Calculated properties

According to HSE06+D3, a sheet of Ca2CdI6 (C2/m) (2 layers) has a computed band gap of 3.73 eV. At the r²SCAN level, tetragonal platinum palladium germanide PtPdGe (P4/nmm) shows a computed band gap of 0.00 eV. According to r2SCAN+SOC, the (100) monoclinic La-Pd-Sn compound LaPd<sub>2</sub>Sn<sub>2</sub> surface (C2/m) (thickness t = 8.4 Å) has a computed band gap of 0.00 eV. According to HISS, the (11-20) surface of Zr2Ni3Sn2 (R3m) (8.7 Å film) has a computed band gap of 0.00 eV. According to DFT-LDA, the (010) orthorhombic Mo-Pd compound MoPd<sub>5</sub> surface (Cmmm) (thickness t = 11.6 Å) has a computed band gap of 0.00 eV. At the TASK level, a (001) film of CaMgS2 (about 8 Å thick (on the ordered crystal's own axes), with Cd for the outermost Mg) shows a computed band gap of 3.79 eV. At the TM level, a thin (110)-oriented layer of Sr-Pd-Ag compound Sr<sub>2</sub>PdAg (thickness t ≈ 13 Å) shows a computed band gap of 0.00 eV. At the HSE level, InAlSe2 (Pnma) shows a computed band gap of 1.44 eV. According to HISS, the (110) cubic Mg-La-Cu-Zn compound MgLaCuZn surface (F-43m) (thickness t = 7.3 Å) has a computed band gap of 0.00 eV. At the HSE12s level, tetragonal strontium ruthenium nickel silicide Sr<sub>2</sub>RuNiSi<sub>2</sub> (P-4m2) shows a computed band gap of 0.00 eV. At the HSE level, a thin (010)-oriented layer of palladium nickel phosphide PdNi<sub>2</sub>P (approximately 8 Å thick, indexed in the ordered unit cell, with Li on the outermost Pd sites) shows a computed band gap of 0.00 eV. According to r²SCAN, the (100) surface of LaRhAsO (P4/nmm) (4.1 Å film) has a computed band gap of 0.00 eV.